DFT results

rock-salt MgO supercell with 6 of its 16 Mg atoms replaced by Be, one quasi-random realization, no residual stress
functional: r2SCAN+rVV10
remark: not checked against measurements; the rock-salt cell is probably only metastable; the rock-salt cell is far from its ideal form
total energy referenced to 0.625 NaCl-type MgO plus 0.375 wurtzite-type BeO: 414.6 meV per formula unit